Calculated properties

formula	space group	system	theory	remark	result
Hf0.5Zr0.5O2 (Pca2₁)	-	Hf16Zr16O64 SQS (one configuration), (111) film strained biaxially by +3%, collective polarization reversal with role reversal of polar and spacer layers	LDA	not checked against measurements	P_sp (half the switching charge along c) 48.2 μC cm⁻²
a-InZnO (In:Zn = 1:3)	-	Zn atom (neighbours O at 1.95, 1.96, 2.04 and 2.25 Å; nearest metal Zn at 2.64 Å; 1.75 Å from the defect) at an O vacancy (charge +1; the missing O was bonded to 2 In and 1 Zn; nearest metals Zn at 1.8 Å, In at 2.2 Å, In at 2.3 Å, Zn at 3.2 Å and Zn at 3.3 Å)	r2SCAN	not checked against measurements; a learned potential made the glass; it may ionize in a larger cell; the isotropic part lacks core polarization; this form is never the stable one in HSE06	zinc-67 isotropic hyperfine constant 11.1 MHz; smallest-magnitude principal value of the ⁶⁷Zn hyperfine tensor 6.7 MHz; ⁶⁷Zn hyperfine principal value (intermediate in magnitude) 10.3 MHz; ⁶⁷Zn HFC tensor principal value of greatest magnitude 16.4 MHz
gallium nitride (GaN)	-	interstitial cobalt atom (Co(i)), charge +1, spin 1, about C3v symmetry, nucleus: N with 4 Ga at 1.94 to 1.96 Å, 5.55 Å from the atom with the most spin, mean of 3 alike	DD-PBE0 on HSE06 geometries	-	isotropic hyperfine parameter A_iso of ¹⁴N 0.56 MHz; ¹⁴N dipolar HFCC A_dip (A∥ = A_iso + 2A_dip) 0.10 MHz; e²Qq/h (¹⁴N) 0.07 MHz; spin-up minus spin-down electron count in the atom's Voronoi cell 0.003 electrons
gaseous TiCl2I	-	name: dichloroiodotitanium	ωB97X-D3(BJ)	-	Ti–Cl distance (center to ligand) 2.187 Å; R_Ti–I 2.529 Å; bond angle ∠(Cl–Ti–Cl) 121 deg; Cl-Ti-I bond angle 119 deg
amorphous In-Ga-Zn-O (In:Ga:Zn = 3:1:1)	-	O atom (bonded to 3 In and 1 Ga; to 3 In and 1 Zn without the defect; 2.04 Å from the defect) at an O vacancy holding one H (charge +1; as H on metal; the missing O was bonded to 2 In and 1 Ga; nearest metals Ga at 1.6 Å, In at 2.2 Å, In at 2.6 Å, In at 3.2 Å and In at 3.6 Å)	HSE06 on r2SCAN geometries	such values missed their lab check; a learned potential made the glass	¹⁷O QCC (C_Q) -3.58 MHz
interstitial O in a stack of monoclinic HfO2(010) between Mo(110) electrodes with 5.6 more O per nm²	-	host: monoclinic HfO2, distance from electrode surface plane: 3.8 Å at interface 1, defects per unit area: 9.4×10¹³ cm⁻²	HSE06	one site in one model; the defect moves or rebonds away from this site; only its sign was checked against measurements	change in n-type Schottky barrier height, ΔSBH_n (positive with rising EWF) 0.06 eV
wet-etch reaction in which aqueous F⁻ breaks the Si-Si bond of silicon modeled as a SiH2(OH)-SiH2SiH3 cluster	-	3 additional explicit water molecules, 1 M etchant, associative mechanism	ωB97M-V/C-PCM//B3LYP-D4	this method missed its lab check	Gibbs free energy barrier at 25 °C (largest rise from the reactants or any preceding minimum) 41.3 kJ/mol; log10 k (Eyring, per bond, k in s⁻¹, 25 °C, 1 M etchant) 5.5
amorphous InGaZnO4	-	Ga atom (with a share of the trapped electrons; neighbours O at 1.88, 1.89 and 1.92 Å; nearest metal In at 2.74 Å; 1.74 Å from the defect) at an O vacancy (charge 0; the missing O was bonded to 1 In, 1 Ga and 2 Zn; nearest metals In at 1.7 Å, Ga at 1.7 Å, Zn at 2.4 Å, Zn at 2.8 Å and In at 3.6 Å)	r2SCAN ΔSCF	not checked against measurements; a learned potential made the glass	Ga 2p core-level binding energy shift relative to the Ga average in the defect-free film -0.42 eV
PH3 adsorbed on Si(111), with one H on each top Si atom	-	coverage 0.87 per nm², intact	r2SCAN+rVV10	-	shortest nonbonded P···H distance between adsorbate P and surface H 2.91 Å; largest change in P–H bond distance upon adsorption 0.001 Å
free pair of neutral hydrogen and potassium atoms	-	interaction energy as a fraction of the bare internuclear repulsion, lowest state identified	scalar-relativistic r2SCAN	not checked against measurements	screening function Φ(R = 0.25 Å) 0.306; screening function Φ(R = 0.3 Å) 0.262; screening function Φ(R = 0.35 Å) 0.223; screening function Φ(R = 0.4 Å) 0.188; screening function Φ(R = 0.45 Å) 0.158; screening function Φ(R = 0.5 Å) 0.132
gaseous Hacac	-	name: acetylacetone (enol)	ωB97M-V//ωB97X-D3(BJ)	-	proportion of C 2p character in the vertically ionised molecular orbital 64 %; proportion of O 2p character in the vertically ionised molecular orbital 31 %; rms radius of the hole orbital for vertical ionization 1.6 Å
triniobium aluminide (Nb3Al)	Pm-3n	aluminum vacancy (V(Al))	LAK + defect scattering theory	not checked against measurements; the lattice has imaginary phonons in one or more functionals; may not be converged with the cell's size; may depend on the cell's size	dilute-limit defect resistivity per at.% 52.9 μΩ cm per at.%